Calculated properties

As measured, MgO (Fm-3m) has a mean surface energy of 1 J/m² (298 K, in vacuum or inert gas). a B4 magnesium oxide(10-10) slab (8.6 Å film) was studied in PBEsol, where its surface formation energy equals 1.38 J m-2.

Within revPBE, the (110) facet of tungsten (W) (11.3 Å film) is found to have a density of states N(E) averaged over approximately EF ± 0.2 eV of 0.682 states/eV per atom.